Calculated properties

We ran DFT-PBEsol on RhNi2Cu2Al5 in P4mm (+1% biaxial strain in the (001) plane) and found that its density of states within about 0.2 eV of the Fermi level is 0.367 states/eV per atom and its mean in-plane stress, positive in tension is 1.830 GPa. When MnFeGe in #59 (pressure: 2 GPa) is calculated with DFT-r2SCAN, the volume is 13.1 Å³/atom. When Zr3In2Ga in #123 is calculated with DFT-HSE06, the volume is 20.7 Å³/atom. When V2CoNi2Si4 in P3m1 is calculated with DFT-PBEsol, the volume is 13.2 Å³/atom. When Lu4PAsSb2 in #10 is calculated with r2SCAN-L (remark: doubtful: it includes the strain energy of another functional's geometry), the formation energy is -1.37 eV/atom. We ran DFT-PBEsol on VPt2Ge in #139 (fixed VNi2Ge cell) and found that its magnetic moment is 0.28 μB/atom. We ran DFT-HSE06 on Ti3Au3Zn3Al2Ga in P-1 and found that its volume is 15.7 Å³/atom. We ran DFT-PBEsol on MnFe4Al3 in #123 and found that its lowest optical phonon at the zone centre (negative if imaginary) is 132.8 cm⁻¹. We ran DFT-PBEsol on Fe3N2 in #139 (opposite spins on successive (100) layers) and found that its calculated band gap is 0.00 eV. We ran DFT-r2SCAN on Au4Ag2Cd3 in #12 and found that its lowest optical phonon at the zone centre (negative if imaginary) is 20.97 cm⁻¹. When Ni2Co3Ge in #164 is calculated with MACE-MPA-0 (machine-learned potential), the volume is 11.3 Å³/atom. We ran DFT-PBEsol on AgCu2PSe4 in #111 (fixed AgCu2VSe4 cell) and found that its mean distance to the nearest neighbour is 2.451 Å and its mean distance from the P site to its 4 nearest neighbours is 2.516 Å. We ran GFN1-xTB (tight binding) on beta-elemental tin and found that its energy relative to the diamond structure is -640.9 meV/atom. When LiAuBr2 in #166 is calculated with QSGW, the calculated smallest direct gap is 6.077 eV. We ran BEEF-vdW on YNbGe in #139 and found that its formation energy is -0.62 eV/atom. When AgPd5Cd2 in #139 is calculated with DFT-r2SCAN, the volume is 16.3 Å³/atom.